trigonal SrNiSO6 (space group P312)
functional: PBEsol
remark: doubtful
static relative permittivity: 11.7

TiO2 (space group Ibam)
functional: PBEsol
static relative permittivity: 7.6
measured: TiO2 (rutile, P42/mnm): static permittivity = 100 (ceramic)

orthorhombic KLi2SbSe2S2 (space group Fmm2)
functional: r²SCAN+D3(BJ)
static relative permittivity: 7.7

orthorhombic Fr2CaTe2 (space group Ibam)
functional: r²SCAN
static relative permittivity: 7.8

orthorhombic BaO2 (space group Cmcm)
functional: r²SCAN
static relative permittivity: 7.8
measured: BaO2 (C11, I4/mmm): static permittivity = 10.7 (at 2 MHz)

monoclinic CsBeBrCl2 (space group Cc), -2.4% uniaxial strain along [100]
functional: PBEsol
static relative permittivity: 5.4

monoclinic RbBe2F5 (space group C2), +1.5% shear strain between [010] and [100]
functional: PBEsol
static relative permittivity: 5.1

orthorhombic GaAl2As3 (space group C222)
functional: PBEsol
remark: doubtful
static relative permittivity: 12.8

rhombohedral CsClF6 (space group R-3), +1.6% biaxial strain in the (0001) plane
functional: r²SCAN
static relative permittivity: 8.8

monoclinic MgCdZn2TeSe3 (space group Cm)
functional: PBEsol
remark: doubtful
static relative permittivity: 10.1

rhombohedral BiInS3 (space group R-3)
functional: PBEsol
static relative permittivity: 30.5

trigonal Ga4Al2As3P3 (space group P3m1)
functional: PBEsol
remark: doubtful
static relative permittivity: 12.6